Computed values

r²SCAN gives AgMgPdSc [#216] a Sc 3d orbital occupancy per atom of 1.9, a barycentre of the filled part of the Sc 3d band referenced to the Fermi energy of -2.06 eV, a Pd 4d orbital occupancy per atom of 9.4, a barycentre of the filled part of the Pd 4d band referenced to the Fermi energy of -3.23 eV, an Ag 4d orbital occupancy per atom of 9.8 and a barycentre of the filled part of the Ag 4d band referenced to the Fermi energy of -5.53 eV. r²SCAN gives Al2AuSc2 [#127] an ε′(633 nm) of 4.1 and an imaginary part of the dielectric function at 633 nm of 20. r²SCAN predicts that AgCa2Ge2 [#12] has a L* (CIELAB colour) of 72, a CIELAB red-green coordinate a* of -2, a color parameter b* of -4 and a CIELAB chroma C* of 5. r2SCAN+rVV10 gives Ba6PdRh [#12] a C11 of 30.2 GPa, a C12 of 6.0 GPa, a C13 of 10.0 GPa, a C22 of 17.8 GPa, a C23 of 5.8 GPa and a C33 of 28.4 GPa. r2SCAN+rVV10 gives C22H42N4NiO6 [#2] an average N Bader charge of -1.10 e, an average H Bader charge of 0.08 e, an average Ni Bader charge of 1.22 e, an average C Bader charge of 0.34 e and an average O Bader charge of -1.28 e. r2SCAN + SOC predicts that Cl7Cs3Ge2 [#139] has a spin splitting of the valence band of 0.00 meV, a spin-splitting parameter α of the valence band of 0.00 eV Å, a spin splitting Δ_CB of 0.00 meV and a spin-splitting coefficient α_CB of 0.00 eV Å. r²SCAN gives BaCu2S4Si [#23] a CBM effective mass of 0.46 m_e. r²SCAN predicts that AuBa2Ga7 [#99] has an average volume per atom of 22.5 Å³/atom.